First-principles data

Within binary-encounter-Bethe (BEB) theory on G0W0 levels//ωB97X-D3(BJ), gaseous Te(NH2)(NEt2) (name: amido(diethylamido)tellurium) (remark: not checked against measurements) is found to have an electron-impact TICS at 8 eV of 0.0490 Å², an electron-impact TICS at 10 eV of 0.983 Å², an electron-impact TICS at 12 eV of 2.23 Å², an electron-impact TICS at 15 eV of 4.83 Å², an electron-impact TICS at 20 eV of 9.84 Å² and an electron-impact TICS at 30 eV of 16.8 Å².
Within optB88-vdW//rev-vdW-DF2, the reaction Si2H6* → 2 SiH3* on Co/Si-terminated CoSi(100) precovered with 1.9 (Cp) per nm² (surface cell area 1.56 nm²) (remark: not checked against measurements; it may split as it lands) is found to have a reaction energy for separately adsorbed reactants and products of -0.24 eV.
Within r2SCAN, an In atom (bonded to 6 O; 2.85 Å from the defect) at interstitial H (charge +1; as a hydroxyl; nearest metals Zn at 2.4 Å, In at 2.6 Å, Zn at 2.8 Å, In at 2.9 Å and In at 2.9 Å) in amorphous In-Zn oxide (In:Zn = 2:1) (remark: such values missed their lab check, which had only other elements; a learned potential made the glass) is found to have a ¹¹⁵In NQCC (C_Q) of -276 MHz and an electric-field-gradient (EFG) asymmetry η of 0.23.
Within r2SCAN, MgZnO2 (Pmc21) with Cl on 3.12% of the O sites (1.3×10²¹ cm⁻³) (ordered alloy, periodic array of neutral dopants, site beside 2 Mg and 2 Zn, at the undoped r2SCAN lattice, site symmetry m) (remark: not checked against measurements; another form is close in energy, and other methods may prefer it) is found to have a shift of the Fermi level relative to the conduction band edge due to spin-orbit coupling (rigid-band undoped host, same electron count) of 0.000 eV.
An O atom (bonded to 3 Ga; 3.62 Å from the defect) at an O vacancy holding two H (charge +2; as one H on metal and a hydroxyl; the missing O was bonded to 1 In and 2 Ga; nearest metals Ga at 1.8 Å, Ga at 1.9 Å, In at 2.5 Å, Ga at 3.2 Å and Ga at 3.6 Å) in amorphous In-Ga oxide (In:Ga = 1:5) was studied in HSE06 on r²SCAN geometries (remark: such values missed their lab check; a learned potential made the glass), where its ¹⁷O quadrupole coupling constant (C_Q) equals 6.31 MHz.
A Zn atom (with a share of the trapped electrons; neighbours O at 1.92 and 2.05 Å; H at 1.81 Å; nearest metal In at 2.54 Å; 1.25 Å from the defect) at an O vacancy with one H 2.5 Å away (charge -1; as H on metal; the missing O was bonded to 1 In and 2 Zn; the metals nearest to the vacant site are Zn at 1.2 Å, In at 1.9 Å, Zn at 2.8 Å, Ga at 3.1 Å and Ga at 3.4 Å) in InGaZnO₄ (amorphous, low density, 5.24 g/cm³) was studied in HSE06 on r²SCAN geometries (remark: such values missed their lab check; a learned potential made the glass; metals trap two of the electrons, and in HSE06 such forms are almost never as stable as charge +1), where its ⁶⁷Zn NMR quadrupolar coupling parameter C_Q equals -17.9 MHz and its electric-field-gradient (EFG) asymmetry η equals 0.82.
Within HSE06 + one-dimensional multiphonon theory, Li on the Ga site neighboring an O-site vacancy in monoclinic Ga₂O₃ (mean bond lengths 2.00 Å to the 6 O neighbours of the Ga site and 1.87 Å to the 3 Ga neighbours of the O site, net magnetization 1 μB at charge -1 and 0 μB at charge -2, metastable configuration of charge -1) (remark: one charge is never the lowest (negative U); the host also self-traps holes; from an extrapolated curve; other routes probably dominate; such values missed their lab check badly, and real capture can be far faster) is found to have a direct nonradiative multiphonon hole capture cross section at room temperature, initial charge state -2 of 4.5e-18 cm², a direct nonradiative multiphonon hole capture cross section at T = 150 K, initial charge state -2 of 1.8e-18 cm², a direct nonradiative multiphonon hole capture cross section at T = 450 K, initial charge state -2 of 1.6e-17 cm², a hole trapping coefficient at room temperature via direct multiphonon emission, trap charge state -2 prior to capture of 2.7e-11 cm³/s and a thermal activation energy of σp near 300 K, hole capture by the defect in charge state -2 of 0.07 eV.
the surface reaction Ru(CH₂C(CH)CH₂)(CO)₃(ads) → Ru(CO)₃(ads) + CH₂C(CH)CH₂(ads) on RuAl(110) with mixed Al/Ru termination was studied in harmonic transition-state theory on rev-vdW-DF2 (remark: this method missed its lab check on barriers; the barrier may be far too high, as the path may not begin at the reactant's lowest pose), where its log10 of the backward rate constant in site⁻¹ s⁻¹ at 300 °C and unit coverages equals 9.2.
The band of the skeletal bend at CH bonded to two C and Ru (mixed with the bend of CH bonded to two C and Ru; skeletal bend at Ru bonded to five C and two O; one mode per cell) at the reacting site before the step O-H* + O-Ru(EtCp)* → (O)2Ru* + EtCpH (earlier: Ru(EtCp)(dmpd) binds at O-H and loses dmpd as Hdmpd; dmpd = 2,4-dimethylpentadienyl) on amorphous SiO2 with 4.1 OH per nm² (1.5 nm² cell) was studied in r²SCAN+rVV10 (remark: one small patch, and a learned potential made the glass), where its share of the assigned vibration in the band equals 45 %.
Mn on B's site in BN (F-43m) (charge +2, spin 1, about Td symmetry, nucleus: B with 4 N at 1.55 to 1.57 Å, 4.44 Å from the atom with the most spin, mean of 12 alike) was studied in r²SCAN on HSE06 geometries, where its ¹¹B quadrupolar coupling constant CQ equals -0.23 MHz and its Voronoi atomic spin population ρ equals 0.000 electrons.
Within PBEsol, atomic chlorine adsorbed on the (111) surface of cubic Al (Fm3̄m) (unreconstructed, with the B step (close-packed, with a triangular microfacet), on the vicinal (332) surface with terraces 13.1 Å wide, one Cl per 8.5 Å of step, with Cl at the step, bonded to 1 Al of the terrace and 1 Al of the step's edge) is found to have a height h above the ideal (unrelaxed) step edge of 0.44 Å, a Δx from the unrelaxed step edge (+x towards the lower terrace) of 2.51 Å and a minimum Cl-Al distance of 2.42 Å.
Within HSE06, Rh on the Mg site in MgO (charge 0, spin 1/2, about D4h symmetry, nucleus: O with 5 Mg at 1.98 to 2.09 Å and 1 Rh at 2.28 Å, 2.28 Å from the atom with the most spin, mean of 2 alike) is found to have an isotropic part of the ¹⁷O hyperfine tensor of -78.0 MHz, a ¹⁷O anisotropic hfi parameter (A∥ − a)/2 of -15.2 MHz, a ¹⁷O quadrupolar coupling constant CQ of -1.09 MHz, an EFG asymmetry (Vxx − Vyy)/Vzz of 0.00, a Voronoi atomic spin population ρ of 0.091 electrons and a net s-electron spin within the atom's projector augmented-wave sphere of 0.009 electrons.
the gas-phase ligand exchange PtH2(CH3)Cp + AlH3 → PtH3Cp + AlH2(CH3) was studied in ωB97M-V//ωB97X-D3(BJ) (remark: not checked against measurements), where its enthalpy change of the reaction at 298 K equals -73.5 kJ/mol, its Gibbs free energy of reaction at 100 °C and 1 bar equals -88.8 kJ/mol, its Gibbs free energy of reaction at 200 °C and 1 bar equals -92.6 kJ/mol, its Gibbs free energy of reaction at 300 °C and 1 bar equals -96.4 kJ/mol and its Gibbs free energy of reaction at 400 °C and 1 bar equals -100.2 kJ/mol.
Hf on Ga's site in luzonite Ga3AlAs4 (P-43m) (an ordered alloy) was studied in r²SCAN with HSE06 band edges (remark: this method missed its lab check on levels), where its zero-phonon energy for hole capture at a centre of charge 0 equals 1.33 eV, its dFC (hole capture, initial charge state 0) equals 0.06 eV and its emission bandwidth at room temperature for hole capture by a center of charge 0 equals 0.13 eV.
Within optB88-vdW//rev-vdW-DF2, bond cleavage in adsorbed SiClN(C(CH₃)(NCH(CH₃)₂))(CH(CH₃)₂) yielding the adsorbates SiN(C(CH₃)(NCH(CH₃)₂))(CH(CH₃)₂) and Cl on CoSi₂(110) with mixed Co/Si termination (remark: not checked against measurements) is found to have a reaction energy for separately adsorbed reactants and products of -0.42 eV.
F on O's site next to Si on Y's site in cubic Y2O3 (Ia-3) (in its lowest form at each charge) was studied in HSE06 (remark: not checked against measurements), where its formation energy relative to the unstrained crystal at -1.5% hydrostatic volume strain, defect charge 0 equals -31 meV, its formation energy relative to the unstrained crystal at +1.5% hydrostatic volume strain, defect charge 0 equals 20 meV, its change in defect formation energy at -2% biaxial strain in the (001) plane, most favorable orientation, charge state 0 equals -111 meV, its change in defect formation energy at +2% biaxial strain in the (001) plane, most favorable orientation, charge state 0 equals -23 meV, its formation energy at -1% strain under [110] uniaxial stress relative to the unstrained crystal, charge state 0, energetically most favourable orientation equals -100 meV and its formation energy at +1% strain under [110] uniaxial stress relative to the unstrained crystal, charge state 0, energetically most favourable orientation equals -67 meV.
Within rev-vdW-DF2, Sc_Si in RhSi(011) (MnP type, Si termination, depth 1.4 Å) (unit cell with b < a < c) (remark: this method missed its lab check on pure metals) is found to have a substitution energy of Sc for Si relative to bulk Sc and bulk Si of 0.86 eV and an energy change on moving the impurity to this site from an equivalent site 4.2 Å below the surface of -0.08 eV.
the gas-phase dissociation Y(NH2)(OiPr)2⁻ → Y(NH2)(OiPr) + OiPr⁻ was studied in ωB97M-V//ωB97X-D3(BJ) (remark: not checked against measurements), where its energy of dissociation at 0 K equals 3.52 eV.
Within r²SCAN on r²SCAN+rVV10 geometries, a Ge atom (in GeH3; bonded to 3 H, and to N of the surface) of reacted GeH4 (split into GeH3 (on N) and H (on Ga)) on pristine GaN (101̄0) facet (θ = 1.01 nm⁻²) (remark: other products may be lower) is found to have a Q_Bader of Ge (ground state) of 1.48 e, a Bader atomic charge q(Ge) in the core-hole final state, hole charge counted of 1.50 e and an adsorbate's uptake of Bader electrons in response to core ionisation (overstates the charge transfer) of 0.42.
Within r²SCAN+rVV10, orthorhombic Pca2_1 ZrO₂ with La and Sc on 3.12% and 3.12% of the cation sites and compensating V_O on 1.56% of the O sites (zero stress, single Zr₃₀LaScO₆₃ SQS cell, homogeneous polarization switching with polar and spacer layers interchanged) (remark: this method missed its lab check; real films switch at far lower fields) is found to have an intrinsic coercive field from the maximum slope of the switching path, forward of 8.4 MV/cm and an intrinsic Ec from the steepest slope of the path (backward) of 7.3 MV/cm.
a short-circuited Pt(111)/wurtzite Al₀.₆₇Sc₀.₃₃N(0001)/Pt(111) capacitor (8 cation planes thick, ordered alloy with zigzag chains of the rarer cation, fcc Pt strained to fit the film, abrupt single-domain model, with Ga in place of all the outermost cations at its top interface) was studied in LDA on r²SCAN+rVV10 geometries (remark: not checked against measurements; such voltages were far off in lab checks, mostly with the wrong sign), where its Vbi at D = 0 (top electron barrier minus bottom) equals -0.04 V.
The etch step (*Ge)2(*GeH)GeCl + H2O(g) → (*Ge)2GeCl(OH) + *GeH2 (H2O breaking the Ge-Ge dimer bond) on H/Ge(100)-(2×1) with H-Ge-Ge-H dimers (1.28 nm² surface cell) was studied in transition-state theory on HSE06-D3(BJ)//r²SCAN+rVV10 with a ωB97M-V cluster correction (remark: r2SCAN+rVV10 missed its lab check on barriers), where its base-10 logarithm of the reaction rate in s⁻¹ per unoccupied site, starting from the gaseous reactant at 1 Torr and 25 °C equals -15.9, its base-10 logarithm of the reaction rate in s⁻¹ per unoccupied site, starting from the gaseous reactant at 1 Torr and 250 °C equals -8.0, its base-10 logarithm of the reaction rate in s⁻¹ per unoccupied site, starting from the gaseous reactant at 1 Torr and 600 °C equals -3.6, its log10(k/s⁻¹) for barrier crossing from the adsorbed state at 25 °C equals -10.4 and its log10(k/s⁻¹) for barrier crossing from the adsorbed state at 250 °C equals -1.0.
Within RPBE//r²SCAN+rVV10, the ligand transfer F* + Si(CH3)4 → CH3* + SiF(CH3)3, which hands CH3 to a top Sn atom (originally bonded to 5 O and 1 F) on fluorinated rutile SnO2(110), with 9.3 F per nm² (1.29 nm² cell) (remark: not checked against measurements; sensitive to the slab's thickness; the product has a lower form) is found to have a reaction energy ΔE = E(separated products) − E(separated reactants) of 0.81 eV and a desorption energy (E_des) of the gas-phase product of 0.29 eV.
Within r²SCAN ΔSCF on r²SCAN+rVV10 geometries, a Hf atom (bonded to 4 O, and to Ru of the surface) of intact adsorbed Hf(OiPr)4 on pristine ruthenium (0001) substrate (θ = 0.63 nm⁻²) (remark: not checked against measurements; less sure for a transition metal in a compound) is found to have a core-level Hf 4f7/2 binding-energy shift (relative to Hf bonded to 4 O in gaseous Hf(OiPr)4, after adding the adsorbate-free surface's work function) of -1.04 eV, an initial-state part of the Hf 4f7/2 shift (relative to Hf bonded to 4 O in gaseous Hf(OiPr)4, after adding the adsorbate-free surface's work function) of 1.55 eV and a final-state (screening) part of the Hf 4f7/2 shift (relative to Hf bonded to 4 O in gaseous Hf(OiPr)4, after adding the adsorbate-free surface's work function) of -2.59 eV.